crystal & symmetry & experiment & theory & result \\
\hline
Ba₃Hf₂Se₇ & #139 & - & r2SCAN & r2SCAN gap without the coupling 0.65 eV \\
Y5Al3C4 & P4/mbm & - & r2SCAN & mean interband ε2 from 800 to 2500 nm 12 \\
Ta₂Ru₃In & #123 & - & r2SCAN & plasma frequency 3.27 eV; rms Fermi velocity 3.68 ×10⁵ m/s; resistivity times mean free path 18.4 ×10⁻¹⁶ Ω m²; lowest plasma frequency 0.99 eV; highest plasma frequency 3.94 eV; resistivity times mean free path along best axis 12.8 ×10⁻¹⁶ Ω m² \\
MgSnP2 & I-42d & - & HSE06 & calculated least direct gap 2.10 eV; calculated band gap with spin-orbit coupling 2.09 eV; calculated least direct gap with spin-orbit coupling 2.09 eV \\
HfTi₂Fe₉ & #166 & - & r2SCAN & electrons per atom (filled shells, Hf 5d) 3.1; band centre from the Fermi level (filled shells, Hf 5d) -2.54 eV; electrons per atom (filled shells, Ti 3d) 2.9; band centre from the Fermi level (filled shells, Ti 3d) -1.93 eV; electrons per atom (filled shells, Fe 3d) 6.8; band centre from the Fermi level (filled shells, Fe 3d) -2.54 eV \\
Cu₂SO₄ (dicopper sulfate) & #70 & - & r²SCAN+rVV10 & mean Bader charge (Cu) 0.72 e; mean Bader charge (S) 4.06 e; mean Bader charge (O) -1.38 e \\
Ni3Cu2 & R-3m & - & r2SCAN & shear modulus 81.2 GPa; Young's modulus 214 GPa; Poisson ratio 0.32; density 9.30 g/cm³; hydrostatic bulk modulus 194 GPa; universal anisotropy index 1.2 \\
ZrCoH₃ (zirconium cobalt trihydride) & #63 & - & r2SCAN & resistivity times mean free path along worst axis 50.8 ×10⁻¹⁶ Ω m² \\
InNb₂S₄ & #44 & - & r2SCAN & formation energy -1.14 eV per atom \\
Sr₈AsN₄ & #12 & - & r²SCAN+rVV10 & states at the Fermi level per eV per atom of its element (Sr 4d) 0.090; states at the Fermi level per eV per atom of its element (As 4s) 0.014; states at the Fermi level per eV per atom of its element (As 4p) 0.21; states at the Fermi level per eV per atom of its element (N 2p) 0.048 \\
Hf₂Pd₂Ag₂InAl & #115 & - & r2SCAN & unscreened plasma energy of free electrons 4.02 eV; least unscreened plasma energy over polarisations 3.74 eV; lowest plasmon 12.96 eV; plasmonic quality −ε1/ε2 at 633 nm 0.18; sunlight absorbed by an opaque piece 48 %; daylight through a 10 nm film 38 % \\
C6H8O4 & P1 & - & r²SCAN+rVV10 & hole mass (at 21° from a) 3.8 m_e; hole mass (at 20° from [1−10]) 12 m_e; hole mass (at 5° from the normal to the ab plane) 22 m_e \\
Ti₂S₃ (dititanium trisulfide) & #163 & - & r2SCAN & resistivity times mean free path along worst axis 91.8 ×10⁻¹⁶ Ω m² \\
Cs₃GaSe₃ & #14 & - & HSE06 & calculated least direct gap 3.35 eV; calculated band gap with spin-orbit coupling 3.23 eV \\
CaCu2Ge2 & P4/nmm & - & r2SCAN & permittivity at 633 nm (ε1) -10; permittivity at 633 nm (ε2) 7.9 \\
ScHfZn₂ & #123 & - & r2SCAN & states at the Fermi level 0.69 per eV per atom \\
RbLiTlBi & #160 & - & r²SCAN+rVV10 & nearest neighbours (Li–Bi) 2.81 Å; nearest neighbours (Li–Tl) 3.22 Å; nearest neighbours (Rb–Tl) 3.70 Å \\
DyCoSi & #62 & - & r2SCAN & formation energy -0.69 eV per atom \\
K₂H₂Se & #15 & - & r2SCAN & formation energy -0.78 eV per atom \\
AgCrS₂ (silver chromium disulfide) & #166 & - & r2SCAN & energy above hull 0.0 meV/atom; cohesive energy 3.81 eV/atom; density 4.75 g/cm³ \\
BaSeF₆ & #166 & - & r2SCAN & electron density of states mass 4.4 m_e; effective density of conduction states at 300 K 2.3e+20 per cm³; distance to the next conduction band 0.07 eV; hole mass 2.3 m_e; hole density of states mass 4.2 m_e; effective density of valence states at 300 K 2.2e+20 per cm³ \\
Zr₂W₄Zn₃C₃ & #15 & - & r2SCAN & resistivity times mean free path along worst axis 32.5 ×10⁻¹⁶ Ω m² \\
Ca₂LaCu₂GaO₇ & #46 & - & r2SCAN & electron effective mass 1.00 electron masses \\
terlinguaite (Hg₂OCl) & - & refractive index 2.64 (terlinguaite, at 589 nm, biaxial crystal) & r²SCAN shifted to the HSE06 gap & refractive index at long wavelengths 2.41; electronic permittivity 5.80; refractive index at 589 nm 2.61; birefringence at long wavelengths 0.250; birefringence at 589 nm 0.334; Abbe number 7.1 \\